Crystal  Space group  System  Theory  Remark  Direct multiphonon hole capture cross-section at 300 K, charge state 0 [cm²]
wurtzite GaN  P63mc  As on N's site, net spin 1 μB at charge +1 and 0 μB at charge 0  HISS + one-dimensional multiphonon theory with HSE06 coupling  from an extrapolated curve; near or past the s-wave limit, so it only shows fast capture; such values missed their lab check badly, and real capture can be far faster  5.4e-14